The (111) surface plane of Pd₄GeSb (Pnma) was studied in RPBE, where its workfunction equals 4.38 eV.

Within r²SCAN, the (101̄4) surface plane of Sc₂SbS (R3̄m) is found to have a r2SCAN E_ads(NH₃, molecular) of -1.03 eV.

Within derived from HSE06, and from the study of a defect (r²SCAN, against HSE06's band edges), N on O's site in Cu2GeO3 (Cc) is found to have an energy separation between the dopant's acceptor level and the closer band edge of 0.24 eV.

Within r²SCAN, K2NiF4-type calcium orthogermanate (I4/mmm) is found to have a shear modulus G of 96 GPa and a Young's modulus of elasticity of 239 GPa.

Within r²SCAN, the (102) surface plane of MnCoGe₄ (I4/m) is found to have a workfunction of 4.38 eV.

The (001) surface plane of Ca₃AuSn₃ (C2/m) was studied in r²SCAN, where its surface energy σ equals 0.67 J/m^2.

Within r²SCAN+rVV10, the (021) surface plane of PN₉S (P2₁/c) is found to have a surface energy σ of 0.11 J/m^2.

Within a hydrogen-like model (on r²SCAN+rVV10's band mass), Tl_Mg in MgIn₂SnAs₄ (I4̄2m) (remark: a hydrogen-like estimate) is found to have a donor energy level below the bottom of the conduction band of 0.01 eV and a deepest defect transition level, from the nearer of the VBM and CBM of 0.01 eV.